First-principles data

crystal & symmetry & theory & result \\
\hline
Ta3PTe3 & P63/m & r²SCAN & mass per unit volume 9.79 g/cc; energy above the lowest-energy combination of other phases 67 meV atom⁻¹; cohesive energy per atom 5.41 eV per atom; N(E$_{F}$) 0.24 per eV per atom \\
orthorhombic Gd$_{2}$Co$_{3}$B$_{6}$ & Cmmm & r²SCAN & formation energy per atom -0.47 eV per atom \\
orthorhombic Bi$_{4}$O$_{7}$ & Pnma & r²SCAN & ε$_{inf}$ 6.70 \\
hexagonal CaTa$_{4}$O$_{11}$ & P6$_{3}$22 & r²SCAN & ε$_{inf}$ 4.74; minimum optical phonon frequency at q = 0 63 cm-1; highest optical phonon frequency for q → 0 including the nonanalytic term 908 cm-1 \\
LaRhSi2 & Cmcm & r²SCAN & mass per unit volume 6.40 g/cc; energy above the lowest-energy combination of other phases 5 meV atom⁻¹; cohesive energy per atom 5.67 eV per atom; N(E$_{F}$) 0.48 per eV per atom \\
tetragonal SnBrF & P4/nmm & HSE06 & theoretical direct band gap 2.92 eV \\
NaTlF4 & P4/mmm & HSE06 & theoretical band gap E$_{g}$ 4.02 eV \\
BaSmCu2O5 & P4/mmm & r²SCAN & mass per unit volume 7.19 g/cc; energy above the lowest-energy combination of other phases 11 meV atom⁻¹; N(E$_{F}$) 0.05 per eV per atom \\